Computed values

the aqueous equilibrium [Ce(H2O)8]³⁺ + H2PO4⁻ ⇌ [Ce(H2PO4)(H2O)7]²⁺ + H2O (ligand, in any protonation state: phosphate) was studied in ωB97M-V/SMD//B3LYP-D4 with no outer waters (remark: this method missed its lab check; the method's mean absolute error on like measurements is 8.1 log units), where its decadic logarithm of the complexation constant at 25 °C equals 4.9 and its standard molar Gibbs energy of reaction at 25 °C equals -27.9 kJ/mol. Within r²SCAN-D4/SMD//B3LYP-D4 with no outer waters, the reaction [Al(H₂O)₆]³⁺ + C₂O₄²⁻ ⇌ [Al(C₂O₄)(H₂O)₄]⁺ + 2 H₂O in aqueous solution (ligand, in any protonation state: oxalate) (remark: the same calculation in ωB97M-V/SMD missed its lab check; the method's mean absolute error on like measurements is 8.8 log units) is found to have a decadic logarithm of the complexation constant at 25 °C of 23.2. [Hg(NH₃)(H₂O)₅]²⁺ + NH₃ = [Hg(NH₃)₂(H₂O)₃]²⁺ + 2 H₂O (aqueous) was studied in DLPNO-CCSD(T)/CBS//B3LYP-D4 plus ωB97M-V/SMD solvation with no outer waters (remark: the same calculation in ωB97M-V/SMD missed its lab check; the method's mean absolute error on like measurements is 9.5 log units), where its decadic logarithm of the complexation constant at 25 °C equals 14.6. the aqueous equilibrium [Ga(C2H3O2)(H2O)5]²⁺ + C2H3O2⁻ ⇌ [Ga(C2H3O2)2(H2O)4]⁺ + H2O (ligand, in any protonation state: acetate) was studied in LC-ωPBE-D3(BJ)/SMD//B3LYP-D4 with no outer waters (remark: the same calculation in ωB97M-V/SMD missed its lab check; the method's mean absolute error on like measurements is 8.8 log units), where its decadic logarithm of the complexation constant at 25 °C equals 11.7. Within r²SCAN-D4/SMD//B3LYP-D4 with 12 explicit outer waters, the aqueous equilibrium [Ni(H2O)6]²⁺ + C6H5O3⁻ ⇌ [Ni(C6H5O3)(H2O)4]⁺ + 2 H2O (ligand, in any protonation state: maltolate) (remark: the same calculation in ωB97M-V/SMD missed its lab check; the method's mean absolute error on like measurements is 1.9 log units) is found to have a decadic logarithm of the complexation constant at 25 °C of 9.9. the complex formation step NH₃ + [Fe(NH₃)(H₂O)₅]³⁺ ⇌ [Fe(NH₃)₂(H₂O)₄]³⁺ + H₂O in aqueous medium was studied in r²SCAN-D4/SMD//B3LYP-D4 with no outer waters (remark: the same calculation in ωB97M-V/SMD missed its lab check; the method's mean absolute error on like measurements is 8.8 log units), where its decadic logarithm of the complexation constant at 25 °C equals 5.8. Within r²SCAN-D4/SMD//B3LYP-D4 with no outer waters, the aqueous equilibrium [CoCl3(H2O)3]⁻ + Cl⁻ ⇌ [CoCl4]²⁻ + 3 H2O (remark: the same calculation in ωB97M-V/SMD missed its lab check; the method's mean absolute error on like measurements is 8.8 log units) is found to have a decadic logarithm of the complexation constant at 25 °C of 10.6. Within r²SCAN-D4/SMD//B3LYP-D4 with no outer waters, the complexation equilibrium [Sn(H₂O)₅]²⁺ + C₂O₄²⁻ ⇌ [Sn(C₂O₄)(H₂O)₂] + 3 H₂O in water (ligand, in any protonation state: oxalate) (remark: the same calculation in ωB97M-V/SMD missed its lab check; the method's mean absolute error on like measurements is 8.8 log units) is found to have a decadic logarithm of the complexation constant at 25 °C of 20.8. the aqueous equilibrium [Al(H2O)6]³⁺ + P2O7⁴⁻ ⇌ [Al(HP2O7)(OH)(H2O)3]⁻ + 2 H2O (ligand, in any protonation state: pyrophosphate) was studied in LC-ωPBE-D3(BJ)/SMD//B3LYP-D4 with no outer waters (remark: the same calculation in ωB97M-V/SMD missed its lab check; the method's mean absolute error on like measurements is 8.8 log units), where its decadic logarithm of the complexation constant at 25 °C equals 47.2. the complex formation step NH₃ + [In(H₂O)₆]³⁺ ⇌ [In(NH₃)(H₂O)₅]³⁺ + H₂O in aqueous medium was studied in PBE0-D3(BJ)/SMD//B3LYP-D4 with no outer waters (remark: the same calculation in ωB97M-V/SMD missed its lab check; the method's mean absolute error on like measurements is 8.8 log units), where its decadic logarithm of the complexation constant at 25 °C equals 9.7. Within ωB97M-V/SMD//B3LYP-D4 with 12 explicit outer waters plus a DLPNO-CCSD(T) correction found without them, the aqueous complexation reaction [In(H₂O)₆]³⁺ + SO₃²⁻ = [In(SO₃)(H₂O)₅]⁺ + H₂O (ligand, in any protonation state: sulfite) (remark: the same calculation in ωB97M-V/SMD missed its lab check; the method's mean absolute error on like measurements is 2.3 log units) is found to have a decadic logarithm of the complexation constant at 25 °C of 9.7. Within ωB97M-V/SMD//B3LYP-D4 with 12 explicit outer waters plus a DLPNO-CCSD(T) correction found without them, the aqueous equilibrium [In(H2O)6]³⁺ + C2H3N3 ⇌ [In(C2H3N3)(H2O)5]³⁺ + H2O (ligand, in any protonation state: 1,2,4-triazole) (remark: the same calculation in ωB97M-V/SMD missed its lab check; the method's mean absolute error on like measurements is 2.3 log units; a structure keeps a stray imaginary mode) is found to have a decadic logarithm of the complexation constant at 25 °C of 2.3.